Calculated properties

| Compound | Symmetry | Theory | Density of states within about 0.4 eV of the Fermi level [states/eV per atom] |
|---|---|---|---|
| tetragonal InSn3Se4 (indium tin selenide) | #123 | optPBE-vdW | 0.223 |